{"compound": "(100)-oriented Al3O6Y surface", "space_group": "#15", "system": "d_slab = 9.6 Å", "method": "hybrid DFT (HSE06)", "calculated band gap [eV]": 4.03}
{"compound": "(100)-oriented Ni3Ta2 surface", "space_group": "#129", "system": "d_slab = 4.7 Å", "method": "DFT-PBEsol", "calculated band gap [eV]": 0.00}